DFT results

Si0.5Ge0.5 grown pseudomorphically on Si(001), Ge atom (bonded to 2 Si at 2.40 to 2.55 Å and 1 Ge at 2.46 Å; 2.0 Å from the defect's centre; 6.3 Å into the Si0.5Ge0.5 from the interface) at a Ge vacancy (charge 0; 4.9 Å into the Si0.5Ge0.5 from the interface) in a stack | r2SCAN ΔSCF on HSE06 geometries (remark: atoms' shifts narrowly missed their lab check; one small model of the interface) | core-level Ge 2p binding-energy shift (relative to the mean line inside the Si0.5Ge0.5 without the defect) -0.17 eV
SiO2/Si0.75Ge0.25(001) strained to Si, Ge atom (bonded to 2 Si at 2.40 to 2.41 Å and 1 Ge at 2.58 Å; 2.0 Å from the defect's centre; 8.1 Å into the Si0.75Ge0.25 from the other interface) at a Si vacancy (charge 0; 8.9 Å into the Si0.75Ge0.25 from the interface) in a stack | r2SCAN ΔSCF on HSE06 geometries (remark: atoms' shifts narrowly missed their lab check; one small model of the interface; the alloy is an ordered stand-in) | core-level Ge 2p binding-energy shift (relative to the same atom without the defect) -0.02 eV